First-principles data

Crystal & Symmetry & Method & Volume [Å^3/atom] \\
\hline
Sn$_{2}$(PO$_{4}$)F & P2$_{1}$/c & r2SCAN+rVV10 & 15.9 \\